compound, symmetry, case, functional, remark, result
zinc-blende GaAs, F-43m, "interstitial Ti, in its lowest form at each charge", DFT (r2SCAN), -, "lowest principal value of the force dipole tensor at defect charge q = +2, Fermi level at the top of the valence band (positive when it dilates the crystal) 7.1 eV; P_2 (principal elastic dipole components ordered P_1 ≤ P_2 ≤ P_3, positive = expansive), q = +2, E_F = E_VBM 7.1 eV; P_max(q = +2, E_F = E_VBM), largest eigenvalue of the elastic dipole tensor (positive = expansion) 8.0 eV"
BHCl₂* → BCl₂* + H* on W(110), -, -, optB88-vdW//rev-vdW-DF2, not checked against measurements, ΔE_rxn (species adsorbed separately) 0.13 eV
beta-Si₃N₄, -, "tin substituting for silicon, charge -1, spin 1/2, about Cs symmetry, nucleus: Si with 4 N at 1.68 to 1.76 Å, 3.07 Å from the atom with the most spin, mean of 2 alike", r2SCAN on HSE06 geometries, this charge is never the stable one, atomic spin population (Voronoi partitioning) 0.003 electrons
SiCl₂I₂* → SiClI₂* + Cl* on the Si-terminated tetragonal WSi₂(112) surface, -, -, optB88-vdW//rev-vdW-DF2, not checked against measurements; an adsorbate has partly split, ΔE_rxn (species adsorbed separately) -0.60 eV
the first intermediate in the aqueous cleavage of the Y-O bond of YCl2(H2O)-OY(OH)2(H2O) (a cluster model of Y2O3) by H2O2 (keeping its O-O bond), -, "3 further explicit waters, etchant at 1 mol/L, a path on which the metal first binds the new group; at this point: with the bond whole and a new group other than water on the metal", ωB97M-V/SMD//B3LYP-D4, -, Wiberg index of the scissile Y–O bond to the leaving group 0.45; IAO-derived charge of the yttrium center 1.22 e; intrinsic atomic orbital (IAO) charge of the departing oxygen -0.83 e
6-atom Ag cluster on θ-TaN(0001) terminated by one monolayer of NH in the next N positions, -, "lowest form found, unreacted with the surface", r2SCAN+rVV10, "this method missed its lab check; a larger cell may hold a lower, longer shape; the program warned about an electronic state; the slab's magnetism may be an artefact; an idealized termination", "cluster binding energy per atom vs. separated adatoms on the surface (positive = bound) 1.33 eV; reaction energy for cluster(N) → cluster(N−1) + isolated adatom, all adsorbed 1.73 eV; energy per atom relative to the bulk metal 1.31 eV; per-atom atomization energy of the supported cluster, to free atoms and the bare surface 1.86 eV; energy to split into supported clusters of 4 and 2 atoms 1.83 eV; energy to split into supported clusters of 3 and 3 atoms 1.59 eV"
substitutional S at a site 2.3 Å below the Pd(111) surface, -, S relaxes off the site, BEEF-vdW on rescaled rev-vdW-DF2 geometries, the same calculation in rev-vdW-DF2 missed its lab check on pure metals, formation energy of substitutional S on the Pd site relative to H₂S(g) − H₂(g) and Pd(s) -0.08 eV; segregation energy relative to the equivalent site 4.5 Å below the surface (negative if this site is favored) -0.18 eV
"threefold-coordinated Si with two O and one Si neighbours and an unpaired dangling bond, near the SiO₂/Si(110) interface", -, "1.4 Å into the amorphous SiO2 from interface 1, total charge 0, reaction: Si• + HF → Si-F + H", RPBE, "one path at one site in one model; the released atom ends up bonded, not free; not checked against measurements", energy change of the reaction (products minus reactants) -1.08 eV
originally pristine α-quartz SiO₂(0001) siloxane surface that has adsorbed 7.0 HBr per square nanometer, -, 1.44 nm² cell, r2SCAN+rVV10, "a rebuilt layer, which a real surface needn't reach", "mean Bader charge per added bromine atom bonded to 1 Si -0.70 e; d_Br-Si (avg.), added Br bound to 1 Si 2.214 Å"
the reaction CH3CCH2* → CH2CCH2* + H* on Al/Rh-terminated RhAl(110), -, -, rev-vdW-DF2, not checked against measurements, ΔE_rxn (species adsorbed separately) -0.11 eV
interstitial O in amorphous In-Ga oxide (In:Ga = 1:5), -, "at a site where it rests at charge 0 as a peroxide ion, with O bonded to Ga at 2.00 Å, Ga at 2.02 Å, and O bonded to Ga at 1.86 Å, In at 2.52 Å", hybrid DFT (HSE06), "a learned potential made the glass; not checked against measurements, and a related check on crystals missed; the RPA puts such levels lower in energy; one site in one model", transition level ε(0/2−) measured down from the CBM 1.22 eV
"one Na atom on free-standing pristine monolayer h-BN, at 4% biaxial tension", -, -, r2SCAN+rVV10, not checked against measurements, "E_b for penetration through the sheet, from the landing site 8.15 eV"
ZnInGaO₄ (zinc indium gallium oxide), No. 160, "iron substituting for zinc, ordered model, charge +1, 5 unpaired electrons, no free-carrier scattering, averaged over directions", PBEsol (partly with r2SCAN force constants) + T-matrix and Boltzmann transport, "the same calculation in r2SCAN missed its lab check on dopants that give free carriers; the defect's scattering is probably a little low; leaves out scattering by the defect's spin or reorientation; the real, disordered material conducts heat much less well", concentration of defects at which the phonon thermal conductivity at 300 K falls by 10% 3e+20 cm⁻³
"single hydrogen atom at an oxygen vacancy site in amorphous In-Ga-Zn oxide, cation ratio In:Ga:Zn = 1:2:1", -, "24 sampled sites that can trap electrons, Fermi level at the conduction band minimum", HSE06 (relaxed in HSE06), a learned potential made the glass; not checked against measurements, share of sites most stable in charge state +1 96 %; share of sites most stable in charge state -1 4 %
a-Al₂O₃ with an OH site density of 7.2 sites/nm², -, "reaction Si3H8 → SiH(SiH3)2* + H*, 1.11 nm² cell", optB88-vdW//r2SCAN+rVV10, "not checked against measurements; a product has no bond to the surface, and might desorb; one patch of a glass that a learned potential made; the slab has a lower form", "energy of the adsorbed products relative to the separated reactants, with surface annealing -0.35 eV"
the reaction MoO2(NH3)Cl2* → MoO2Cl2* + NH3* on Mo/N-terminated β-Mo2N(001), -, -, optB88-vdW//rev-vdW-DF2, this method puts whole depositions too far uphill; the program warned about an electronic state, ΔE_rxn (species adsorbed separately) -0.16 eV
delta′-Ti2N, I41/amd, r2SCAN structure, LAK + Boltzmann transport with a constant mean free path, the same calculation in r2SCAN missed its lab check; the mean Hall coefficient's sign depends on the scattering that is assumed, ordinary Hall coefficient for B ∥ a and ω_cτ ≪ 1 at 295 K (R_H < 0 for electrons) 1.05 ×10⁻¹⁰ m³/C; ordinary Hall resistivity per unit field ρ_H/B at 295 K for weak B along c (negative for electron-like conduction) -0.383 ×10⁻¹⁰ m³/C; directional mean of the ordinary Hall coefficient for ω_cτ ≪ 1 at 295 K (R_H < 0 for electrons) 0.571 ×10⁻¹⁰ m³/C
monoclinic HfO₂, -, "titanium interstitial defect, charge +3, spin 1/2, about C1 symmetry, nucleus: Hf with 7 O at 1.99 to 2.34 Å and 1 Ti at 2.57 Å, 2.57 Å from the atom with the most spin", hybrid DFT (HSE06), -, atomic spin population (Voronoi partitioning) 0.059 electrons; p-projected spin magnetization within the atom's PAW sphere 0.003 electrons; atomic d spin population ρ_d (PAW sphere) 0.048 electrons
atomic N adsorbed on Co/Si-terminated CoSi(100) precovered with 9.4 SiCl per nm², -, 1.17 nm² cell, rev-vdW-DF2, this method missed its lab check on clean surfaces, formation energy with NH₃(g) and H₂(g) as reference states 1.46 eV; change in adsorption energy relative to the clean surface (positive = weaker binding) 0.67 eV
polar orthorhombic (Pca21) ZrO2 with Sn on 12.5% of the cation sites, -, "stress-free, one quasi-random Zr28Sn4O64 cell", HSE06 on r2SCAN+rVV10 geometries, not checked against measurements, theoretical bandgap energy (counting any defect levels) 5.3 eV
the reaction SiH3SiH2SiH2* → SiH3SiH2* + SiH2* on Si/Ti-terminated C54-TiSi2(131) (axes a < b < c), -, -, r2SCAN+rVV10//rev-vdW-DF2, not checked against measurements; a bond is so stretched that an adsorbate may be little more than its pieces; an adsorbate has partly split, ΔE_rxn (species adsorbed separately) -0.97 eV
the gas-phase protolysis MoO2Br2 + CH3OH → MoO2(CH3O)Br + HBr, -, -, CCSD(T)//ωB97X-D3(BJ), "the same calculation in ωB97M-V missed its lab check on activation energies; its basis overbinds saddles with such heavy atoms, so the barrier is probably too low", enthalpy of the singlet transition state relative to the separated reactants at 298 K 31.3 kJ mol⁻¹
3C-SiC, -, "palladium substituting for silicon, charge +2, no free-carrier scattering, 1e20 defects/cm³", HSE06 (partly with r2SCAN force constants) + T-matrix and Boltzmann transport, "the same calculation in r2SCAN missed its lab check on dopants that give free carriers; the defect's scattering is probably a little low; may not be converged in the phonon mesh; from a small supercell, whose images affect the defect strongly", suppression of the phonon thermal conductivity at 300 K 62 %; excess thermal resistivity at 300 K 3.0 m K/kW
C_B–V_N complex in free-standing monolayer h-BN, -, -, r2SCAN+rVV10+SOC, an unsure charge correction; such values missed their lab check, transition level ε(−/2−) measured from the VBM 5.62 eV; ε(-1/-2) vs. vacuum -0.42 eV